Simulation summary

According to r2SCAN+rVV10, atomic Cl adsorbed on α-cristobalite SiO2(101) with 4.9 single silanols per nm² (coverage 0.61 per nm²) has a slab deformation energy of 0.21 eV, an interaction term of the adsorption energy, with adsorbate and surface in their deformed geometries of -0.69 eV, a nonlocal dispersion contribution to the adsorption energy of -0.08 eV, a change in zero-point energy upon adsorption of 0.02 eV and a highest harmonic ν̃ of the adsorbate of 149 cm^-1.